Computed values

[r2SCAN meta-GGA] RbKBa5MgFe4W2O19 in P63mc, no. 186: largest atom-resolved magnetic moment = 3.73 μ_B, Js = 0.00 T, energy of the lowest non-ferromagnetic order relative to the ferromagnetic state = -436 meV per magnetic atom
[r²SCAN+rVV10] Rb3SmSb2 in Ibam, no. 72: density = 3.86 g/cc, energy above the convex hull of competing phases = 38 meV/atom
[r2SCAN meta-GGA] Pt3RhO5 in P42/m, no. 84: formation enthalpy = -0.60 eV atom⁻¹
[r²SCAN+U] CuFeF6 in R32, no. 155: cell volume per atom = 11.9 Å^3/atom
[HSE06 hybrid DFT] Fe4Al2O9 in P-3c1, no. 165: theoretical VBM–CBM gap = 3.24 eV
[r²SCAN+rVV10] Na3Cd4SbS8 in P-43m, no. 215, (110) surface: IP = 5.44 eV
[r²SCAN+rVV10] SbO(AsO4) in C2/c, no. 15: bulk modulus B0 = 86 GPa
[r²SCAN+U+rVV10] KFe(HAsO4)(H2AsO4)2·H2O in Pc: shear modulus = 20 GPa, Young's modulus = 51 GPa
[HSE06 hybrid DFT] Ra2ZrO4 in P21/c: theoretical VBM–CBM gap = 4.72 eV
[r2SCAN meta-GGA] Fe4Ir3Ga in P-6m2, no. 187: formation enthalpy = -0.08 eV atom⁻¹
[r2SCAN meta-GGA] ScIrSi in Pnma, no. 62: theoretical VBM–CBM gap = 0.00 eV
[r2SCAN meta-GGA] BeInAlSiN4 in Pc, no. 7, (110) surface (remark: may be polar): surface energy = 1.94 J/m²
[HSE06 hybrid DFT] CaBe4CN2 in P4/mmm, no. 123: theoretical Eg (direct) = 2.21 eV
[r2SCAN meta-GGA] Ni2NbSi in Pm: net spin moment = 0.00 μ_B/atom
[r²SCAN+U] Mg2MoO5 in P-1, no. 2: formation enthalpy = -2.51 eV atom⁻¹
[r²SCAN+U] Al5Cr3O12 in P321, no. 150: net spin moment = 0.00 μ_B/atom
[r2SCAN meta-GGA] Mn2Co4SiAs in I41/amd, no. 141, (101) surface: workfunction = 4.11 eV
[DD-RSH-CAM] AlPS4 in P-42c, no. 112: theoretical VBM–CBM gap = 4.50 eV
[r²SCAN+rVV10] CuZrSbO5 in R3m, no. 160: density = 6.46 g/cc, energy above the convex hull of competing phases = 351 meV/atom, cohesion energy = 5.27 eV atom⁻¹, density of states at the Fermi energy = 0.16 per eV per atom
[r2SCAN meta-GGA] Fe9BeAl17 in I4mm, no. 107: shear modulus = 83 GPa, Young's modulus = 204 GPa
[r2SCAN meta-GGA] SrCr3Ga5 in P3m1, no. 156: density = 5.93 g/cc, energy above the convex hull of competing phases = 26 meV/atom, cohesion energy = 3.21 eV atom⁻¹, density of states at the Fermi energy = 0.35 per eV per atom
[r2SCAN meta-GGA] Ta2MoN5 in Pma2: formation enthalpy = -0.92 eV atom⁻¹
[r2SCAN meta-GGA] Na4Cu2NiF10 in P-1, no. 2: formation enthalpy = -2.47 eV atom⁻¹
[r²SCAN+rVV10] Hf2O3Se in P21/m, no. 11: net spin moment = 0.00 μ_B/atom
[r2SCAN meta-GGA] Mn5ZnN2 in Cmmm, no. 65: largest atom-resolved magnetic moment = 3.18 μ_B, Js = 0.00 T, spin polarization ratio at the Fermi energy (absolute value) = 0.00 %, energy of the lowest non-ferromagnetic order relative to the ferromagnetic state = -77 meV per magnetic atom
[r²SCAN+rVV10] Y2MoO7 in Immm, no. 71: largest atom-resolved magnetic moment = 0.20 μ_B, Js = 0.00 T, energy of the lowest non-ferromagnetic order relative to the ferromagnetic state = -12 meV per magnetic atom
[r2SCAN meta-GGA] rhombohedral Cr2S3 in R-3: formation enthalpy = -1.04 eV atom⁻¹; vs observed: Cr2S3 (phase not stated): formation enthalpy -432.3 kJ/mol (298.15 K)
[HSE06 with spin-orbit coupling] K7P3 in P21/m, no. 11: Eg(HSE06) − Eg(HSE06+SOC) = 0.00 eV
[r2SCAN meta-GGA] Ca2SnPF3 in P-3m1, no. 164: net spin moment = 0.00 μ_B/atom
[r²SCAN+rVV10] BiGeRuO7 in Cmc21, no. 36: cell volume per atom = 13.2 Å^3/atom
[r²SCAN+rVV10] HfSnWSe6 in P-1, no. 2: theoretical VBM–CBM gap = 0.15 eV
[derived from diffusion Monte Carlo on cohesion (with LDA's fixed nodes) and from the RPA on formation and cohesion (on r²SCAN's orbitals)] chalcopyrite BeSiN2 in I-42d, no. 122: RPA underestimation of the cohesive energy = 0.21 eV atom⁻¹